{"compound": "HgAuMn", "space_group": "P4/nmm", "system": "(001)-oriented surface", "method": "DFT (r2SCAN)", "work function [eV]": 4.46}